Computed values

## monoclinic HfO2(-111) after fluorination to a coverage of 18.3 F/nm², one impact of a neutral 25 eV Ne atom, at normal incidence onto a 0 K slab, aimed 0.1 Å from the highest Hf, flight line 0.54 Å from F (1.8 Å above the top) and 0.10 Å from Hf (at the top), depth below the top host atom, heights above it negative
r²SCAN molecular dynamics results
remark: one trajectory, not a mean
ΔPE at 33.5 fs: 9.17 eV
ΔPE at 43 fs: 7.26 eV
ΔPE at 62.9 fs: 10.47 eV
ΔPE at 92.2 fs: 11.73 eV
ΔPE at 121.9 fs: 11.18 eV
ΔPE at 141.5 fs: 11.61 eV

## baddeleyite (zirconium oxide), Zr-site Os, charge -3, spin 1/2, about C1 symmetry, nucleus: Zr with 7 O at 2.10 to 2.25 Å, 2.9 Å from the atom with the most spin
r²SCAN on HSE06 geometries results
remark: hardly checked against measurements for such a metal; this charge is never the stable one; the isotropic part lacks core polarization; in a test radical the isotropic part was over 25% off the all-electron value
axial hyperfine parameter b of ⁹¹Zr (defined by A∥ = a + 2b): 1.15 MHz

## β-Si3N4(0001) with 6.0 NH2 and 6.0 NH per nm², N atom (in Cl3H3N2W; bonded to H, N and W) of the adsorbed product of the step N-WCl4* + N2H4 → N-WCl3(NHNH2)* + HCl (earlier: WCl5 binds at N-H and loses Cl as HCl), coverage 0.67 per nm²
PBEsol ΔSCF on r²SCAN+rVV10 geometries results
remark: not checked against measurements; the product may have lower forms
N 1s BE shift (reference: N attached to N and 2 H in N2H4 vapor): -3.56 eV

## gas-phase protolysis MoHCp(CO)3 + HCOOH → MoH(HCOO)(CO)3 + CpH
PW6B95-D3(BJ)//ωB97X-D3(BJ) results
remark: the same calculation in ωB97M-V missed its lab check on activation energies
activation enthalpy at 298 K relative to the separated reactants on the singlet surface: 171.7 kJ mol⁻¹

## monoclinic Al7BN8 in Cm, Si interstitial, alloy with ordered site occupancies
DD-RSH-CAM results
remark: a lower state may be missing; not converged with the cell's size; this method missed its lab check
(2+/+) CTL above the VBM: 3.80 eV
(2+/+) CTL below the CBM: 2.09 eV
(+/0) CTL above the VBM: 4.09 eV
(+/0) CTL below the CBM: 1.80 eV
(0/-) CTL above the VBM: 4.45 eV
(0/-) CTL below the CBM: 1.44 eV

## alpha-cristobalite SiO2 (101) surface carrying 4.9 × 10¹⁴ single silanols/cm², band of the bend of OH bonded to Si (mixed with the Si-O stretch of OH bonded to Si; motion of the slab's own bonds; the 3rd highest in wavenumber of 3 such; one mode per cell) at the reacting site after the step Ta-O-H* + HfCl4 → Ta-O-HfCl3* + HCl (earlier: TaCl5 binds at O-H and loses Cl as HCl, then H2O replaces the grafted group's Cl with OH, releasing HCl (four times)), 1.6 nm² surface cell
PBEsol results
remark: not checked against measurements; the product may have lower forms
IR band intensity per simulation cell (electric field along the surface normal): 57 km/mol

## Zn substituting on the Cu site at the (211) twin interface in the θ phase CuAl2, Cu substitutional site, 0.7 Å off the boundary plane, 1 solute/0.74 nm²
r2SCAN results
remark: not checked against measurements
E_seg relative to a substitutional site in bulk CuAl2 (negative if bound): -0.19 eV

## a-In-Zn-O (cation ratio In:Zn = 1:1), In atom (bonded to 5 O; to 6 O without the defect; 3.63 Å from the defect) at an O vacancy holding one H (charge +1; as H on metal; the missing O was bonded to 1 In and 3 Zn; nearest metals Zn at 2.0 Å, In at 2.2 Å, Zn at 2.3 Å, In at 3.0 Å and Zn at 3.1 Å)
r2SCAN results
remark: not checked against measurements; a learned potential made the glass; includes a lasting rearrangement of the glass; without the cell's charged background, about 0.2 eV higher per unit of positive charge; with the core hole its sign may differ
In 1s binding energy shift without final-state effects, relative to the In average in the defect-free film: -0.23 eV
In 1s binding energy shift without final-state effects, relative to the same atom in the absence of the defect: 0.19 eV

## the reaction O2* → 2 O* on Rh(111) precovered with 3.0 PF3 per nm², 1.01 nm² cell
harmonic transition-state theory on optB88-vdW//rev-vdW-DF2 results
remark: the same calculation in rev-vdW-DF2 missed its lab check on clean surfaces' barriers
base-10 logarithm of the forward reaction rate constant in s⁻¹ at 200 °C: 12.4
base-10 logarithm of the forward reaction rate constant in s⁻¹ at 300 °C: 12.5
base-10 logarithm of the forward reaction rate constant in s⁻¹ at 400 °C: 12.6
log10 of the reverse reaction rate per site in s⁻¹ at unit coverages and 300 °C: -10.0

## hydroxylated α-Al2O3(0001) surface with 15.3 bridging OH groups per nm², Al atom (in AlBr; bonded to Br, and to 3 O of the surface) of the adsorbed product of the step O-H* + O-AlBr2* → (O)2AlBr* + HBr (earlier: AlBr3 monomer binds at O-H and loses Br as HBr), adsorbed at a surface density of 0.73 × 10¹⁴ per cm²
PBEsol ΔSCF on r²SCAN+rVV10 geometries results
remark: its lab check passed, but had no case like this; its calibration, in a metal, may not carry over; the product may have lower forms
BE(Al 2p3/2) relative to E_vac of the surface prior to adsorption (single-line experimental calibration): 77.71 eV

## MgO in Fm-3m, B on Mg's site next to F on O's site, charge -1, spin 1/2, about Cs symmetry, nucleus: O with 5 Mg at 1.95 to 2.05 Å, 2.82 Å from the atom with the most spin
HSE06 results
principal component of A(¹⁷O) with the smallest absolute value: -43.4 MHz
principal component of A(¹⁷O) with the second-largest magnitude: -43.6 MHz
principal component of A(¹⁷O) with the largest absolute value: -60.1 MHz
core contribution to the ¹⁷O Fermi contact term: 3.62 MHz

## hexagonal tantalum mononitride in P-6m2, Ta-site K
r2SCAN results
remark: not checked against measurements; a structure wasn't relaxed in its final electronic state
heat of solution of potassium (references: bulk K and bulk Ta): 7.05 eV

## extra O atom at an interstitial site near the amorphous SiO2/amorphous InGaZnO4 interface, depth 5.1 Å in amorphous InGaZnO4 measured from interface 1, 1 O bonds in the +2 charge state, 1 Ga + 1 In + 1 Zn bonds in the 0 charge state
HSE06 results
remark: one site in one model; its depth differs with its charge
net spin magnetic moment in charge state +1: 1 μB
nearest-neighbour distance of the O atom (O–O), q = +1: 1.289 Å
atomic charge of O in the intrinsic atomic orbital basis, charge state +1: -0.24 e
highest Hirshfeld atomic spin density, on O, q = +1: 0.48 μB

## one Kr atom on free-standing monolayer h-BN with a 16-atom hole (four rings, fused as in pyrene) whose 10 rim atoms each carry one H, the relaxed defect's two sides differ, and one is called the upper, in its physisorption well on the way in from above
HSE06-D3(BJ) on r²SCAN+rVV10 geometries results
calculated band gap at Γ for a periodic sheet of 122 atoms: 5.78 eV

## lone Ru adatom on the Ge-alloyed Ta(110) surface, with Ge in 25% of top-layer sites
r²SCAN+rVV10 results
remark: not checked against measurements; probably depends on the cell's size; the clean slab's structure differs between functionals; the added element's arrangement is assumed
hopping barrier along the easiest diffusion direction: 1.206 eV

## Ni2Si in Pnma, Ni migration by the vacancy mechanism, self-diffusion, axes b < a < c, rich limits set by the pure elements or spontaneous vacancies, ignoring other compounds
RPBE on r²SCAN geometries results
remark: the same calculation in r2SCAN missed its lab check; diffusion in real samples may be far faster
Q with thermal equilibrium vacancies (Ni-rich limit): 2.12 eV
Q with thermal equilibrium vacancies (Si-rich limit): 1.35 eV

## intermediate formed when Nb(CH3)3F2 undergoes gas-phase ligand exchange with Al(CH3)3 to yield Nb(CH3)4F and Al(CH3)2F, singlet, with both the reactant and the product bonds
ωB97X-D3(BJ) results
interatomic distance R(Nb-F) for the bond cleaved during the reaction: 2.08 Å
Mayer bond order (MBO) of the Nb–F bond cleaved during the reaction: 0.42
interatomic distance R(Al-C) for the bond cleaved during the reaction: 2.07 Å
Mayer bond order (MBO) of the Al–C bond cleaved during the reaction: 0.66
Nb–C distance (bond formed in the reaction): 2.56 Å
MBO of the Nb–C bond that forms in the reaction: 0.49

## Si(100)-(2×1):Br with one Br per dimer Si atom, one impact of a neutral 75 eV Ar atom, at the instant of maximum force on the projectile, normal incidence onto a 0 K slab, aimed 0.1 Å from the highest Si, flight line 0.77 Å from Br (2.1 Å above the top) and 0.10 Å from Si (at the top)
r²SCAN+rVV10 on r²SCAN geometries results
remark: not checked against measurements; one trajectory, not a mean
system potential energy measured from that of the unperturbed target and the free projectile: 34.97 eV

## the reaction MoHCp(CO)3* → MoCp(CO)3* + H* on Mo(110) precovered with 9.1 NH per nm², 1.75 nm² cell
harmonic transition-state theory on RPBE//rev-vdW-DF2 results
remark: the layer has a lower arrangement that the search missed; no saddle was found on the path; may be too fast, as any rise to the separated fragments isn't counted
log10 of the reactive sticking coefficient at 300 °C, neglecting site blocking by the layer: -1.5

## amorphous In-Ga-Zn oxide (In:Ga:Zn = 3:2:1), In atom (bonded to 5 O; 3.50 Å from the defect) at an O vacancy (charge +2; the missing O was bonded to 1 In and 2 Ga; nearest metals Ga at 1.7 Å, In at 2.3 Å, Ga at 2.9 Å, Ga at 3.0 Å and In at 3.5 Å)
r2SCAN results
remark: such values missed their lab check, which had only other elements; a learned potential made the glass
C_Q(¹¹⁵In): -87 MHz
electric-field-gradient (EFG) asymmetry η: 0.60

## orthorhombic (Pca2_1) Hf0.5Zr0.5O2(111) ferroelectric capacitor with Ru(0001) electrodes at zero bias, 6 cation planes thick, ordered alloy, hcp Ru strained to fit the film, abrupt single-domain model, polarization counted from cubic fluorite, with Sn in place of all the outermost cations at its top interface, polarized toward the top interface
PBEsol with a finer k-mesh on r²SCAN+rVV10 geometries results
remark: the same calculation in HSE06 missed its lab check
Φn (P pointing away from the interface): 1.58 eV
electron injection barrier at the electrode to which the polarization points: 1.89 eV
Φp (P pointing away from the interface): 2.47 eV
φBp at the interface where P points from the film into the electrode: 2.16 eV

## aqueous-phase rupture of the Si–O linkage by the OH⁻ ion in a silylated oxide or low-permittivity film modeled as the cluster SiH(CH3)2-OSiH3, associative attack at 1 molar etchant, with 3 more water molecules included explicitly
r²SCAN-D4/SMD//B3LYP-D4 results
remark: this method missed its lab check
free energy of the pre-reaction complex with respect to the isolated reactants at 25 °C: 36.1 kJ mol⁻¹
G_rel of the 1st TS (forming Si–O bond, 25 °C, zero at separated reactants): 53.7 kJ mol⁻¹
G(adduct intermediate) − G(separated reactants) at 25 °C: 44.4 kJ mol⁻¹
Gibbs free energy of TS2 (Si–O bond cleavage) relative to the separated reactants at 25 °C: 51.8 kJ mol⁻¹
G(product complex) − G(separated reactants) at 25 °C: -3.3 kJ mol⁻¹

## gaseous NbCl4(SMe), name: tetrachloro(methanethiolato)niobium
binary-encounter-Bethe (BEB) theory on G0W0 levels//ωB97X-D3(BJ) results
remark: not checked against measurements
electron-impact TICS at 10 eV: 0.00766 Å²
electron-impact TICS at 12 eV: 0.737 Å²
electron-impact TICS at 15 eV: 4.04 Å²
electron-impact TICS at 20 eV: 10.4 Å²
electron-impact TICS at 30 eV: 18.5 Å²
electron-impact TICS at 50 eV: 24.5 Å²

## α-germanium, complex of Al at a substitutional site and As at a substitutional site, at the measured lattice, charge 0, C3v symmetry, local vibrational mode: the highest of 2, 2-fold degenerate
HSE06 results
harmonic vibrational frequency (64-site supercell, single k-point): 388 1/cm

## isolated NH3 molecule on an unsupported 1H-MoS2 monolayer containing a one-ring hole (three Mo columns and three S columns removed)
RPBE-D3(0) on r²SCAN+rVV10 geometries results
remark: r2SCAN+rVV10 missed its lab check on the few such cases measured; the empty sheet may be in a higher spin state; one such state, which may not be the lowest
energy with respect to the free gas in the chemisorbed configuration: -1.83 eV

## 4H-carborundum, complex of Si-site Ga and a H interstitial, 4H polytype, 0 charge state, Si site with 4 C neighbors at 1.89–1.90 Å
r2SCAN results
remark: such values missed their lab check
initial-state C 1s core-level binding energy shift relative to the pristine crystal for an atom 1.7 Å from the defect center: 0.50 eV
initial-state C 1s core-level binding energy shift relative to the pristine crystal for an atom 1.9 Å from the defect center: -0.18 eV
initial-state C 1s core-level binding-energy shift relative to the perfect crystal, averaged over 2 atoms 2.4 Å from the defect center: -0.21 eV
initial-state Si 2p core-level binding-energy shift relative to the perfect crystal, averaged over 2 atoms 2.8 Å from the defect center: 0.04 eV
Si 2p BE(defective) − BE(pristine), initial state only, 2-atom mean for the lower-valued of 2 kinds of site at 2.9 Å from the defect centre: -0.08 eV
initial-state chemical shift of the silicon 2p binding energy, referenced to the perfect lattice, for the atom with the higher value of 2 distinct kinds lying 2.9 Å from the centre of the defect: 0.22 eV

## hydrogen interstitial (H_i) in the vicinity of the Si(001)–SiO2 interface (structural model 2), 1.3 Å inside the Si at interface 1, bonds to 2 Si in the +1 charge state and to 1 Si in the -1 charge state, Fermi level at Si VBM, against molecular H2
HISS results
remark: one site in one model; not checked against measurements
formation energy, charge state +1: 0.07 eV
formation energy, charge state 0: 0.75 eV
formation energy, charge state -1: 1.98 eV

## one oxygen atom on suspended defect-free monolayer 1H-WSe2, at the saddle point for passage through the sheet
r²SCAN+rVV10 results
remark: the highest hop lies on one face, not in the crossing
total spin moment Ms: 0.00 μB

## tetragonal (P42/nmc) HfO2 with Al on 12.5% of the cation sites and Mo on 6.25% of the cation sites, stress-free, one quasi-random Hf26Al4Mo2O64 cell
r²SCAN+rVV10 results
remark: the tetragonal cell is distorted, and is tetragonal only on average
Born effective charge Z* of Al (average): 3.28 e
Born effective charge Z* of Hf (average): 5.19 e
Born effective charge Z* of Mo (average): 6.07 e
Born effective charge Z* of O (average): -2.50 e

## gas-phase dissociative ionization e⁻ + LaCl2(NEt2) → LaCl(NEt2)⁺ (rearranged) + Cl + 2 e⁻
B2GP-PLYP-D3(BJ)//ωB97X-D3(BJ) results
remark: not checked against measurements
thermodynamic threshold energy at 0 K: 10.33 eV

## complex of one oxygen vacancy and 2 hydrogen atoms near the a-HfO2/a-SiO2 interface, within non-crystalline SiO2, 0.8 Å from interface no. 1
TASK results
remark: one site in one model; the same calculation in HSE06 missed its lab check
(+2/0) charge transition level above the a-HfO2 VBM: 2.32 eV

## aluminum and fluorine co-doped monoclinic Hf0.5Zr0.5O2 (P21/c) with cation-site and anion-site dopant fractions of 6.25% and 3.12% respectively, 0 GPa, Hf15Zr15Al2O62F2 quasirandom supercell, single configuration
r²SCAN+rVV10 results
remark: not checked against measurements
calculated band gap Eg (counting any defect levels): 4.3 eV